First-principles data

* CdPSe2S, two-dimensional structure: HSE06 CBM depth below vacuum 3.81 eV